{"compound": "CuAu-ordered GaAs0.5Sb0.5", "system": "neutral antimony on the arsenic site (Sb_As), 32 atoms per supercell, pure elements as reference", "method": "PET-MAD-S 1.6 (machine-learned potential)", "defect formation energy [eV]": 0.36}
{"compound": "trigonal Ga4Al2P3As3", "space_group": "P3m1, #156", "system": "neutral phosphorus on the aluminum site (P_Al) (next to 4 P), 36 atoms per supercell, pure elements as reference", "method": "DFT (LDA)", "defect formation energy [eV]": 2.78}
{"compound": "trigonal In5AlN6", "space_group": "P3m1, #156", "system": "neutral nitrogen self-interstitial (N_i), 36 atoms per supercell, pure elements as reference", "method": "DFT (LDA)", "remark": "doubtful: it includes the strain energy of another functional's geometry", "defect formation energy [eV]": 0.97}
{"compound": "trigonal HfZr2CN2", "space_group": "P3m1, #156", "system": "neutral hafnium vacancy defect (Vac_Hf), 24 atoms per supercell, pure elements as reference", "method": "DFT-r2SCAN", "remark": "doubtful", "defect formation energy [eV]": 5.10}
{"compound": "ScInAl2O6", "space_group": "R3", "system": "neutral In-on-Sc antisite, 40-atom cell, from the pure elements", "method": "MACE-MPA-0 (machine-learned potential)", "defect formation energy [eV]": 4.93}
{"compound": "hexagonal ordered Ta0.75Nb0.25Se2", "space_group": "P-6m2, #187", "system": "neutral selenium vacancy defect (Vac_Se) (site 4 of 4), 36 atoms per supercell, pure elements as reference", "method": "PET-OMAD-S (machine-learned potential)", "remark": "doubtful: it includes the strain energy of another functional's geometry", "defect formation energy [eV]": 3.01}
{"compound": "monoclinic AlB3N2P2", "space_group": "Cm, #8", "system": "neutral boron vacancy defect (Vac_B) (site 1 of 3), 32 atoms per supercell, pure elements as reference", "method": "MACE-MPA-0+D3(BJ) (machine-learned potential)", "defect formation energy [eV]": 1.45}
{"compound": "molybdenite (MoS2)", "space_group": "P6_3/mmc, #194", "system": "neutral sulfur on the molybdenum site (S_Mo), 24-atom host supercell, S-rich regime", "method": "vdW-DF-cx", "remark": "doubtful: it includes the strain energy of another functional's geometry", "defect formation energy [eV]": 2.58}
{"compound": "rhombohedral GaP", "space_group": "R-3m, #166", "system": "neutral phosphorus vacancy defect (Vac_P), 28-atom host supercell, P-rich regime", "method": "DFT-PBEsol", "defect formation energy [eV]": 2.55}
{"compound": "monoclinic ordered Mg0.25Cd0.5Zn0.25S", "space_group": "Pm, #6", "system": "neutral sulfur vacancy defect (Vac_S) (next to 3 Cd and 1 Mg), 32 atoms per supercell, pure elements as reference", "method": "PBEsol+D3", "remark": "doubtful: it includes the strain energy of another functional's geometry", "defect formation energy [eV]": 3.33}
{"compound": "rhombohedral ZrTaC2", "space_group": "R-3m, #166", "system": "neutral carbon vacancy defect (Vac_C), 28 atoms per supercell, pure elements as reference", "method": "DFT-PBE", "remark": "doubtful: it includes the strain energy of another functional's geometry", "defect formation energy [eV]": 0.85}
{"compound": "monoclinic ordered CdS0.25Se0.75", "space_group": "Cm, #8", "system": "neutral cadmium vacancy defect (Vac_Cd) (site 1 of 4), 32 atoms per supercell, pure elements as reference", "method": "DFT-r2SCAN", "remark": "doubtful: it includes the strain energy of another functional's geometry", "defect formation energy [eV]": 3.82}
{"compound": "orthorhombic CoNi3Si8", "space_group": "Fmmm, #69", "system": "neutral nickel on the silicon site (Ni_Si), 24 atoms per supercell, pure elements as reference", "method": "SevenNet-0 (machine-learned potential)", "defect formation energy [eV]": -0.77}
{"compound": "monoclinic InGa4Al2Sb7", "space_group": "Cm, #8", "system": "neutral indium on the gallium site (In_Ga) (site 4 of 4), 42 atoms per supercell, pure elements as reference", "method": "SevenNet-l3i5 (machine-learned potential)", "defect formation energy [eV]": 0.02}
{"compound": "trigonal GeBi4Te7", "space_group": "P-3m1, #164", "system": "neutral bismuth vacancy defect (Vac_Bi) (site 2 of 2), 36 atoms per supercell, pure elements as reference", "method": "MACE-MPA-0 (machine-learned potential)", "remark": "doubtful: it includes the strain energy of another functional's geometry", "defect formation energy [eV]": 1.50}
{"compound": "SnO", "system": "neutral tin vacancy defect (Vac_Sn) in a sheet, 36-atom host supercell, O-rich regime", "method": "DFT (LDA)", "defect formation energy [eV]": 0.67}
{"compound": "GaAl2PAs2", "space_group": "P3m1", "system": "neutral Al-on-As antisite (next to 1 Al and 3 Ga), 24-atom cell, from the pure elements", "method": "PET-MAD-S 1.6 (machine-learned potential)", "defect formation energy [eV]": 3.20}
{"compound": "cubic InN", "space_group": "F-43m, #216", "system": "neutral nitrogen vacancy defect (Vac_N), 32-atom host supercell, In-rich regime", "method": "DFT-PBEsol", "defect formation energy [eV]": 1.41}
{"compound": "monoclinic ScCu3In2O6", "space_group": "C2/m, #12", "system": "neutral hydrogen at an interstitial site (H_i), 36 atoms per supercell, pure elements as reference", "method": "MACE-MPA-0 (machine-learned potential)", "defect formation energy [eV]": 0.38}
{"compound": "monoclinic ordered GaP0.6As0.4", "space_group": "Cm, #8", "system": "neutral arsenic vacancy defect (Vac_As) (site 2 of 2), 30 atoms per supercell, pure elements as reference", "method": "PBEsol+D3(BJ)", "remark": "doubtful: it includes the strain energy of another functional's geometry", "defect formation energy [eV]": 2.87}
{"compound": "monoclinic ordered Hf0.75Zr0.25Se1.25Te0.75", "space_group": "Pm, #6", "system": "neutral tellurium vacancy defect (Vac_Te) (site 2 of 3), 24 atoms per supercell, pure elements as reference", "method": "MACE-MPA-0+D3(BJ) (machine-learned potential)", "defect formation energy [eV]": 2.61}
{"compound": "tetragonal Ca2AsH", "space_group": "P4/mmm, #123", "system": "neutral hydrogen vacancy defect (Vac_H), 32 atoms per supercell, pure elements as reference", "method": "r2SCAN+D4", "defect formation energy [eV]": 1.49}
{"compound": "AlIn3SbAs3", "space_group": "R3m", "system": "neutral Al-on-In antisite, 32-atom cell, from the pure elements", "method": "SCAN", "remark": "doubtful: it includes the strain energy of another functional's geometry", "defect formation energy [eV]": -0.36}
{"compound": "cotunnite-type SrH2", "space_group": "Pnma", "system": "neutral Li interstitial, 24-atom cell, H-rich", "method": "DFT-PBE", "defect formation energy [eV]": 1.74}
{"compound": "tetragonal IrCoAl2", "space_group": "P4/mmm, #123", "system": "neutral iridium on the cobalt site (Ir_Co), 32 atoms per supercell, pure elements as reference", "method": "PET-OMat-S (machine-learned potential)", "defect formation energy [eV]": -0.63}
{"compound": "triclinic Mg4ZrSnSi2N8", "space_group": "P1, #1", "system": "neutral nitrogen vacancy defect (Vac_N) (site 8 of 8), 32 atoms per supercell, pure elements as reference", "method": "WC", "remark": "doubtful: it includes the strain energy of another functional's geometry", "defect formation energy [eV]": 5.40}
{"compound": "tetragonal ordered GaP0.5As0.5", "space_group": "P-4m2, #115", "system": "neutral phosphorus on the arsenic site (P_As), 32 atoms per supercell, pure elements as reference", "method": "rSCAN", "remark": "doubtful: it includes the strain energy of another functional's geometry", "defect formation energy [eV]": -0.05}
{"compound": "rhombohedral Li2TaPO6", "space_group": "R3, #146", "system": "neutral phosphorus vacancy defect (Vac_P), 40 atoms per supercell, pure elements as reference", "method": "DFT-PBE", "remark": "doubtful: it includes the strain energy of another functional's geometry", "defect formation energy [eV]": 14.47}
{"compound": "rhombohedral TaMo", "space_group": "R-3m, #166", "system": "neutral molybdenum vacancy defect (Vac_Mo) (next to 6 Mo and 2 Ta), 32-atom host supercell, Ta-rich regime", "method": "rev-vdW-DF2", "remark": "doubtful: it includes the strain energy of another functional's geometry", "defect formation energy [eV]": 4.01}
{"compound": "rhombohedral CdSiN2", "space_group": "R3m, #160", "system": "neutral cadmium vacancy defect (Vac_Cd), 28 atoms per supercell, pure elements as reference", "method": "DFT-PBE", "defect formation energy [eV]": 1.46}
{"compound": "MgZnO2", "space_group": "P3m1", "system": "neutral Zn vacancy (site 1 of 3), 36-atom cell, from the pure elements", "method": "DFT-PBEsol", "defect formation energy [eV]": 5.72}
{"compound": "PtTe2", "space_group": "P-3m1", "system": "neutral Te interstitial, 27-atom cell, Pt-rich", "method": "DFT-r2SCAN", "defect formation energy [eV]": 4.19}